DFT results

a bilayer of boron phosphide on MoSSe (S-Mo-Se from the bottom) in AbA Ac stacking, sites lettered from the bottom, anions in capitals, strained to a common lattice by optB86b-vdW (remark: not checked against measurements; sensitive to the choice of valence shells) -> E − E(AbA Ba) 28.23 meV per unit cell, van der Waals gap (distance between facing atomic planes) 3.764 Å